Simulation summary

ωB97X-D3(BJ) run on reactant complex of the gas-phase reaction Hf(CH3)2Cp2 + HOSiH2OSiH2OH → Hf(OSiH2OSiH2OH)(CH3)2Cp + CpH, singlet; path: direct proton transfer from the second OH; second reactant: a molecular model of a pair of neighbouring silanols; surface modeled: silica finished: length of the Hf–C bond that is cleaved in the reaction = 2.49 Å, Hf-C MBO (bond broken on reaction) = 1.76, length of the H–O bond that is cleaved in the reaction = 0.97 Å, Hf-O bond distance (bond that forms during the reaction) = 4.60 Å, Hf-O Mayer bond order (bond formed by the reaction) = 0.00, H-C bond distance (bond that forms during the reaction) = 2.87 Å